Compound & Space group & System & Functional & Remark & Result \\
\hline
reactant-side complex (gas-phase insertion, TaBr5 + SiHCl → Ta(SiHBrCl)Br4) & - & singlet & r2SCAN-D4//ωB97X-D3(BJ) & not checked against measurements & H − H(separated reactants) at 298 K -110.9 kJ/mol \\
Zn2SnO4 & P4122 & Sc on Sn's site & r2SCAN & - & net atomic charge of Sc from Bader analysis, defect charge state +1 2.07 e; net atomic charge of Sc from Bader analysis, defect charge state -1 2.10 e \\
Mg at the coincidence interface of Rh(111) with β-Si3N4(0001) & - & substituting on the most compressed Rh site, one solute atom per 1.56 nm², matched at 25:3 surface cells, rotated by 30°, Si3N4 strained by 2% and 2% & r2SCAN & not checked against measurements; an idealized interface, with no sites tried inside the Si3N4 & segregation energy relative to a substitutional site in bulk Rh (negative = favorable segregation) 0.01 eV \\
am-Ga2O3 & - & Ga atom (with a share of the trapped electrons; neighbours O at 1.90, 1.94 and 1.96 Å; nearest metal Ga at 2.45 Å; 2.54 Å from the defect) at interstitial H (charge -1; as a hydroxyl; nearest metals Ga at 2.4 Å, Ga at 2.5 Å, Ga at 2.7 Å, Ga at 2.9 Å and Ga at 3.2 Å) & r2SCAN ΔSCF & not checked against measurements; a learned potential made the glass; metals trap two of the electrons; includes a lasting rearrangement of the glass; without the cell's charged background, about 0.2 eV higher per unit of positive charge & core-electron binding energy shift ΔCEBE of Ga 2p from the Ga mean in the defect-free film -0.44 eV \\
gaseous Zr(GeH3)(NMe2)3 & - & name: tris(dimethylamido)(germyl)zirconium & ωB97X-D3(BJ) & - & net atomic charge of zirconium in the Hirshfeld scheme 0.57 e; Hirshfeld charge on the germyl ligand -0.27 e; stockholder (Hirshfeld) charge on each dimethylamido ligand -0.10 e \\
amorphous 1:4:1 indium-gallium-zinc oxide & - & O atom (bonded to 2 In and 2 Ga; to 1 In, 2 Ga and 1 Zn without the defect; 3.00 Å from the defect) at an O vacancy (charge 0; the missing O was bonded to 1 In and 2 Ga; nearest metals In at 1.2 Å, Ga at 1.6 Å, Ga at 3.2 Å, Ga at 3.3 Å and Ga at 3.4 Å) & LAK on r2SCAN geometries & such values missed their lab check; a learned potential made the glass; includes a lasting rearrangement of the glass & ¹⁷O quadrupole coupling C_Q (eQV_zz/h) -4.48 MHz \\
pristine Cu(111) & - & surface Cu atom (bonded to 9 Cu, and to Sb of the adsorbate; level with the adsorbate-free surface's top heavy atom; one of 3 alike) beside reacted SbBr3 (split into Sb (on Cu) and 3 × Br (on Cu)), coverage 1.14 per nm² & PBEsol ΔSCF on r2SCAN+rVV10 geometries & its lab check passed, but had no case like this; other products may be lower & Cu 2p3/2 BE (vs. E_F, one-point calibration to experiment) 932.91 eV; XPS chemical shift of Cu 2p3/2 from the substrate component 0.10 eV \\
displacement of 2 H2O from aqueous [Cr(C2H8N2)(H2O)4]³⁺ by one C2H8N2 to form [Cr(C2H8N2)2(H2O)2]³⁺ & - & ligand, in any protonation state: ethylenediamine & PBE0-D3(BJ)/SMD//B3LYP-D4 with 12 explicit outer waters & the same calculation in ωB97M-V/SMD missed its lab check; the method's mean absolute error on like measurements is 3.3 log units; a structure keeps a stray imaginary mode & binding constant expressed as log10 K at 25 °C 11.0 \\
aqueous-phase conversion of [Sb(OH)6]⁻ to [Sb(H3SiO4)(OH)5]⁻ by H4SiO4 with release of H2O & - & ligand, in any protonation state: silicate & PBE0-D3(BJ)/SMD//B3LYP-D4 with no outer waters & not checked against measurements, and ωB97M-V/SMD's mean absolute error on binding constants is 9.3 log units & base-10 logarithm of the equilibrium constant at 25 °C 2.8 \\
freestanding (111)-oriented film of cubic ZrO2 (P-43m, 5 cation layers thick) & - & at -4.5% biaxial strain, bare, held to its symmetry & r2SCAN+rVV10 & this method missed its lab check; keeps its phase only while its symmetry is held & percent change in the distance between cation planes 1 and 2 with respect to the bulk (counting from the positively polarized surface) -2.6 %; percent change in the distance between cation planes 2 and 3 with respect to the bulk (counting from the positively polarized surface) -0.4 %; percent change in the distance between cation planes 3 and 4 with respect to the bulk (counting from the positively polarized surface) -0.4 %; percent change in the distance between cation planes 4 and 5 with respect to the bulk (counting from the positively polarized surface) -0.5 % \\
MoP & P-6m2 & cleavage on the (10-11) plane, WC-type structure, cut between atomic planes 1.75 Å apart, with Mo outermost on one side and P on the other & RPBE on rescaled r2SCAN geometries & not checked against measurements & relaxed work of separation W_sep in the 1×1 surface cell (both surfaces combined) 3.53 J/m²; rigid W_sep (both faces together, unrelaxed) 3.99 J/m²; peak cohesive stress in unrelaxed cleavage, approximated by the stress at r2SCAN's peak-stress opening 33.5 GPa \\
pristine Al(111) & - & surface Al atom (bonded to 9 Al, and to O of the adsorbate; level with the adsorbate-free surface's top heavy atom) beside reacted W(CO)6 (split into C6O5W (on Al) and O (on Al)), coverage 0.91 per nm² & RPBE ΔSCF on r2SCAN+rVV10 geometries & its lab check passed, but had no case like this; other products may be lower & Al 2p3/2 BE (vs. E_F, one-point calibration to experiment) 73.08 eV; XPS chemical shift of Al 2p3/2 from the substrate component 0.44 eV \\
N-for-O substitution in amorphous Ga-Zn oxide with 1 Ga to every 2 Zn & - & at an O site originally bonded to Ga at 1.85 Å, Zn at 2.01 Å, Zn at 2.01 Å, Zn at 2.10 Å & HSE06 & a learned potential made the glass; not checked against measurements, and a related check on crystals missed; a single hole may be bound too weakly; one site in one model; may include the glass's own relaxation & transition level ε(+/0) measured down from the CBM 1.45 eV; transition level ε(0/-) measured down from the CBM 1.74 eV; transition level ε(+/0) measured from the VBM 1.34 eV; transition level ε(0/-) measured from the VBM 1.05 eV \\
a-InGaO (In:Ga = 2:1) & - & Ga atom (bonded to 4 O; to 5 O without the defect; 3.38 Å from the defect) at an O vacancy (charge 0; the missing O was bonded to 1 In and 2 Ga; nearest metals In at 1.5 Å, Ga at 1.9 Å, In at 3.2 Å, Ga at 3.2 Å and Ga at 3.4 Å) & HSE06 on r2SCAN geometries & such values missed their lab check; a learned potential made the glass; includes a lasting rearrangement of the glass; the sign means little, as η is near 1 & C_Q(⁷¹Ga) -19.8 MHz \\
monoclinic hafnium(IV) oxide & P21/c & In on the Hf site next to Nb on the Hf site, net spin 1 μB at charge -1 and 2 μB at charge -2, in a metastable form at charge -1 & DD-r2SCAN & the pair isn't bound at some charges; the host also self-traps holes; such values missed their lab check & photon energy of vertical emission on hole capture at charge -2, if radiative 4.16 eV; vertical optical ionization energy, hole to the valence band, initial charge state -1 6.05 eV \\
electron-induced heterolytic cleavage OsO3F2 → OsO2F2⁺ + O⁻ in the gas phase & - & - & CCSD(T)//ωB97X-D3(BJ) & not checked against measurements; some of this molecule's thresholds have a large triples correction & thermochemical threshold at 0 K 12.70 eV \\